DFT results

At the r2SCAN meta-GGA level, NaLiLaBiSe4 in Pm (2 + 2 superlattice) (remark: doubtful) shows an electron band mass of 0.35 m_e.